First-principles data

Within optB88-vdW//rev-vdW-DF2, SiH2OC(CH3)(CHC(CH3)(O)) on the (111) surface of nickel (remark: the same calculation in rev-vdW-DF2 missed its lab check; some starts fell apart, so it may be short-lived) is found to have a formation energy (gas-phase reference states: CH4, H2O, SiH4, H2) of 2.53 eV.
Within HISS, the molecular O2 interstitial defect in amorphous InZnO (In/Zn = 1/5) (void-adjacent site average, E_F = E_CBM, vs. O2(g)) (remark: a learned potential made the glass; not checked against measurements, and a related check on crystals missed; without dispersion) is found to have an energy required to form the defect in charge state -1 of -0.04 eV and an energy required to form the defect in charge state -2 of -0.84 eV.
Within r²SCAN+rVV10//rev-vdW-DF2, cyclo[C(CH2CH3)CH2CH2CH2CHCH] adsorbed on Ru(10-11) (remark: the same calculation in rev-vdW-DF2 missed its lab check) is found to have an energy of formation from CH4(g) and H2(g) of 5.18 eV.
the F_O defect in a-In-Ga-Zn-O with a cation ratio of In:Ga:Zn = 2:1:1 (threefold O site in the pristine host with Ga at 1.87 Å and In at 2.05 and 2.14 Å, E_F = E_C, ½F2 and ½O2 as references) was studied in HSE06 (relaxed in HSE06) (remark: a learned potential made the glass; not checked against measurements; one site in one model; includes a lasting rearrangement of the glass), where its energy required to form the defect in charge state -1 equals 0.40 eV.
Within HSE06 (relaxed in HSE06), F occupying the oxygen site in a-InGaZnO4 cooled from the melt at 270 K/ps (E_F = E_C, relative to ½F2 and ½O2, O site bonded in the pristine host to Zn at 1.89, 1.95 and 2.10 Å and In at 2.17 Å) (remark: a learned potential made the glass; not checked against measurements; one site in one model) is found to have an energy required to form the defect in charge state +1 of -0.51 eV.
Within optB88-vdW//rev-vdW-DF2, CH3N(CH)CH2 adsorbed on Ni-terminated δ-Ni2Si(100) (axes b < a < c) (remark: the same calculation in rev-vdW-DF2 missed its lab check) is found to have a formation energy relative to CH4(g), NH3(g) and H2(g) of 2.98 eV.
atomic Si adsorbed on Ni/Si-terminated NiSi(111) precovered with 2.6 Si per nm² (1.54 nm² cell) was studied in optB88-vdW//rev-vdW-DF2 (remark: the same calculation in rev-vdW-DF2 missed its lab check on clean surfaces), where its energy of formation from SiH4(g) and H2(g) equals 0.26 eV.
Within DD-PBE0, interstitial O in amorphous In-Ga-Zn-O with an In:Ga:Zn atomic ratio of 2:3:1 (at a site where it rests at charge 0 as a peroxide ion, with O bonded to In at 2.12 Å, In at 2.19 Å, and O bonded to Ga at 2.00 Å, Ga at 2.03 Å, Fermi level at the conduction band minimum, against ½O2) (remark: a learned potential made the glass; not checked against measurements, and a related check on crystals missed; a single hole may be bound too weakly; one site in one model) is found to have an energy required to form the defect in charge state -1 of -0.24 eV.
Within optB88-vdW//rev-vdW-DF2, CH2CH adsorbed on Si-terminated C49-TiSi2(021) (axes a < c < b) (remark: the same calculation in rev-vdW-DF2 missed its lab check) is found to have an energy of formation from CH4(g) and H2(g) of 1.51 eV.
Within rev-vdW-DF2, MeCp adsorbed on Si-terminated ZrSi2(021) (axes c < a < b) (remark: this method missed its lab check) is found to have an energy of formation from CH4(g) and H2(g) of 5.39 eV.
interstitial O in amorphous In-Ga-Zn oxide (In:Ga:Zn = 3:1:1) (at a site where it rests at charge 0 as a peroxide ion, with O bonded to In at 2.19 Å, In at 2.25 Å, and O bonded to Zn at 2.05 Å, In at 2.23 Å, Fermi level at the conduction band minimum, against ½O2) was studied in hybrid DFT (HSE06) (remark: a learned potential made the glass; not checked against measurements, and a related check on crystals missed; one site in one model; includes a lasting rearrangement of the glass), where its energy required to form the defect in charge state -2 equals -0.35 eV.
CH3C(CH3)N adsorbed on NiAl(110) exposing both Al and Ni atoms was studied in optB88-vdW//rev-vdW-DF2 (remark: the same calculation in rev-vdW-DF2 missed its lab check), where its formation energy relative to CH4(g), NH3(g) and H2(g) equals 1.94 eV.
the Si-terminated MoSi2(10-11) slab (hexagonal bulk structure) with MoF adsorbed was studied in optB88-vdW//rev-vdW-DF2 (remark: the same calculation in rev-vdW-DF2 missed its lab check), where its formation energy E_f with respect to solid molybdenum and gaseous HF and H2 equals -0.90 eV.
a single O vacancy in the near-interface region of an amorphous SiO2/(-201)-oriented β-Ga2O3 structure (1.4 Å into the amorphous SiO2 from interface 1, at a site bonded to 2 Si, Fermi level at the VBM of β-Ga2O3, against O2 molecules) was studied in HISS (remark: one site in one model; not checked against measurements), where its formation energy of the +1 charge state equals 2.94 eV and its formation energy of the 0 charge state equals 6.16 eV.
SiH2 surface species on a Mo3Si(110) slab with silicon termination was studied in optB88-vdW//rev-vdW-DF2 (remark: the same calculation in rev-vdW-DF2 missed its lab check), where its energy of formation from SiH4(g) and H2(g) equals -0.86 eV.
Within hybrid DFT (HSE06), the molecular O2 interstitial defect in amorphous GaZnO (Ga/Zn = 1/5) (referenced to O2 gas with the Fermi level at the bottom of the conduction band, in the configuration beside a void that for defect charge 0 is triplet O2, one oxygen atom bonded to no metal and the other to zinc at 2.47 Å) (remark: a learned potential made the glass; not checked against measurements, and a related check on crystals missed; without dispersion; one site in one model; includes a lasting rearrangement of the glass) is found to have an energy required to form the defect in charge state -2 of -0.85 eV.